Nb3TlO8 [C2/m, no. 12] by r2SCAN+rVV10 => formation energy -2.69 eV/atom
CuAl(PO4)F [P-1] by r2SCAN meta-GGA => formation energy -2.45 eV/atom
PoO(TeO3) [Pca21] by r2SCAN+rVV10 => formation energy -1.12 eV/atom
HfBa2Te4 [Pbam, no. 55] by r2SCAN+rVV10 => formation energy -1.55 eV/atom